{"compound": "substitutional P on the Sc sublattice at the L12 Al3Sc Σ11[1-10](113) STGB", "system": "substituting on the most open Sc site, one solute atom per 1.11 nm²", "method": "r2SCAN", "remark": "not checked against measurements; the solute relaxes over 1 Å off that site", "segregation energy from a substitutional site in bulk Al3Sc (negative if bound) [eV]": -0.92}